| Crystal | Space group | Functional | Result |
|---|---|---|---|
| SnNi8Ca3 | R3m | r2SCAN | density of states at the Fermi energy 0.72 per eV per atom |
| Zn4AuSc | P6/mmm | r2SCAN | ρ × λ (worst axis) 21.1 ×10⁻¹⁶ Ω m² |
| IrCo2Y2B6 | Cmmm | r2SCAN | reflectivity for light of wavelength 450 nm 51 %; reflectivity for light of wavelength 550 nm 54 %; reflectivity for light of wavelength 633 nm 54 %; reflectivity for light of wavelength 650 nm 53 % |
| Pt12Pd3Mn | P4/mmm | r2SCAN | total magnetic moment per atom 0.1 μ_B/atom |